Calculated properties

We ran r2SCAN meta-GGA on the (211) facet of orthorhombic rubidium platinocyanide (space group Imma) and found that its γ_surf is 0.1 J/m^2.
When the (105) surface of Sc5Ga2Sb (space group I4/mcm) is calculated with r2SCAN+rVV10, the γ_surf is 1.4 J/m^2.